DFT results

| Crystal | Symmetry | Case | Functional | Result |
|---|---|---|---|---|
| Ruddlesden-Popper SnSr₂O₄ | I4/mmm | +1% biaxial strain in the (001) plane | rigid-ion Morse (force field) | strain energy per atom 2.071 meV/atom; mean in-plane stress (negative in compression) 2.159 GPa |
| TaNbC2 | P-6m2 | - | PET-OMAD-S (machine-learned potential) | elastic modulus C44 215.3 GPa |